formula  case  method  remark  segregation energy relative to a substitutional site in bulk RuAl (negative = favorable segregation) [eV]
Al substituting for Ru at the Σ5 (210)[001] symmetric tilt grain boundary in RuAl with the CsCl structure  occupying an Ru lattice site 1.6 Å away from the interface plane, one antisite in 1.19 nm²  r²SCAN  not checked against measurements  0.34